{"formula": "gaseous TiClI", "case": "name: chloroiodotitanium", "xc": "PBE0-D3(BJ)//ωB97X-D3(BJ)", "vertical ionization energy [eV]": 8.20}
{"formula": "sellaite (MgF2)", "case": "fluorine-site silicon", "xc": "G0W0 from r2SCAN + r2SCAN relaxation energies", "remark": "the host's gap may be too narrow; not converged with the cell's size; not checked against measurements", "transition level above valence band (+1/0) [eV]": 9.14}